SnMoS₄ (tin molybdenum sulfide) in Pmma, (010) in-plane biaxial strain of +0.8% / rev-vdW-DF2 / cell volume per atom: 20.2 Å^3/atom
U-Fe-In compound UFe₂In in Fm3̄m / r2SCAN (remark: doubtful) / average DOS within approximately ±0.2 eV of the Fermi level: 1.981 states/eV per atom / average band velocity magnitude at E_F: 1.693 10⁵ m/s / near-E_F spin polarization: -61.10 % / largest local spin magnetic moment μ_spin: 2.665 μ_B